DFT results

[GGA-PBEsol] alpha-cristobalite SiO₂ (101) surface carrying 4.9 × 10¹⁴ single silanols/cm², band of the bend of OH bonded to Hf and Si (the higher in wavenumber of 2 such; one mode per cell) at the reacting site after the step O-Hf(C5H5)(OH)2* + H2O → O-Hf(OH)3* + CpH (earlier: HfCp(NMe2)3 binds at O-H and loses NMe2 as HNMe2, then H2O replaces the grafted group's NMe2 with OH, releasing HNMe2 (twice)), lateral cell size 1.6 nm² (remark: not checked against measurements; the product may have lower forms): IR band intensity per simulation cell (electric field along the surface normal) = 260 km/mol
[HISS + one-dimensional multiphonon theory with HSE06 coupling] monoclinic HfO2 (P21/c), C on O's site next to a vacancy of O, on the O site with 4 Hf neighbours at a mean 2.20 Å and the O site with 3 Hf neighbours at a mean 2.08 Å, net spin 0 μB at charge +2 and 1 μB at charge +1, in a metastable form at charge +1 (remark: it has rearranged away from the named sites; one charge is never the lowest (negative U); one vibration describes it poorly; the carrier moves to other atoms on the way, and a lower barrier may exist; near or past the s-wave limit, so it only shows fast capture; such values missed their lab check badly, and real capture can be far faster): electron capture cross section by direct multiphonon emission at 300 K for the defect in charge state +2 = 2.1e-13 cm²